bare Mo(110) surface, reaction WF6 → WF5* + F*, A = 1.12 nm² per cell; r2SCAN+rVV10; net Bader charge of the reacting Mo atom at the TS 0.30 e; net Bader charge of the reacting W atom at the TS 2.21 e; net Bader charge of the reacting F atom at the TS -0.73 e
GaF3(01-12) with one added GaF3 unit, reaction Ga* + 3 F* + 2 CH4(g) → GaF(CH3)2(g) + 2 HF(g) at the added Ga atom (originally bonded to 6 F), 2.01 nm² cell; HSE06-D3(BJ)//r2SCAN+rVV10 (remark: r2SCAN+rVV10 missed its lab check on which materials etch); overall ΔE per removed atom 3.90 eV